Calculated properties

1. thermal ALD of Ir on Ir(111) from Ir(cod)Cp, then H2O2, doses: 10 Pa for 2 s then 100 Pa for 10 s, with 5 s purges, cod: 1,5-cyclooctadiene: a mean-field microkinetic model on r²SCAN+rVV10//rev-vdW-DF2 (worse than guessing on published processes) (remark: this model missed its lab check; the model has no sink for the precursor's carbon, so any that stays limits growth; no growth of Ir, with solid C favoured; that may be false, as this functional puts deposition too far uphill) net Ir GPC at 100 °C 0.00 atoms/nm², net Ir GPC at 400 °C 0.00 atoms/nm²